HSE run on cubic Hf3P4Rh4Ti (P-43m, cubic) finished: minimum optical phonon frequency ω_min at the Γ point (imaginary modes negative) = 113.5 cm^-1
GGA-PBEsol run on InGa5BN7 (R3m) finished: minimum optical phonon frequency ω_min at the Γ point (imaginary modes negative) = 49.67 cm^-1
DFT-LDA run on tetragonal MgRbSb (P4/nmm, tetragonal), under 1.5 GPa pressure finished: minimum optical phonon frequency ω_min at the Γ point (imaginary modes negative) = 65.99 cm^-1
rVV10 run on trigonal Hf2PtS5Se (P3m1, trigonal) finished: minimum optical phonon frequency ω_min at the Γ point (imaginary modes negative) = 21.26 cm^-1
r²SCAN run on defect chalcopyrite cadmium thiogallate finished: minimum optical phonon frequency ω_min at the Γ point (imaginary modes negative) = 83.00 cm^-1
r²SCAN run on monoclinic Cs2S3Si (C2/m, monoclinic), under uniaxial strain of -2.25% in the [010] direction, other dimensions fixed finished: minimum optical phonon frequency ω_min at the Γ point (imaginary modes negative) = 29.64 cm^-1, relative permittivity εr (electronic contribution, averaged over directions) = 3.321, isotropically averaged refractive index n(λ → ∞) = 1.823
MACE-MPA-0 (machine-learned potential) run on triclinic As2GeLi2Sn (P1, triclinic) finished: minimum optical phonon frequency ω_min at the Γ point (imaginary modes negative) = 49.49 cm^-1
GGA-PBEsol run on TaNb3As2P2 (Cm), -1.2% biaxial strain in the (001) plane finished: minimum optical phonon frequency ω_min at the Γ point (imaginary modes negative) = 136.3 cm^-1